DFT results

| Compound | Case | Method | Bond length Si-C (at the defect, 64-site cell, one k-point) [Å] |
|---|---|---|---|
| germanium (Ge) | carbon–silicon complex (C_Ge–Si_Ge), C_3v configuration in the 0 charge state, lattice constants fixed at measured values | GGA-PBEsol | 1.983 |